Simulation summary

According to r2SCAN+D3(BJ), Sb6SeS5 (space group P1) has a volume of 27.2 Å³/atom.
At the HSEsol level, CaZrIrAl (space group F-43m, #216) shows a volume of 17.6 Å³/atom.
At the r²SCAN level, ScCr4C4 (space group I4/m) (+1% uniaxial strain along [110]) shows a volume of 10.3 Å³/atom.
At the PBEsol level, MgPd4Zn2Ga (space group Cmmm, #65) (at a pressure of 4 GPa) shows a volume of 13.9 Å³/atom.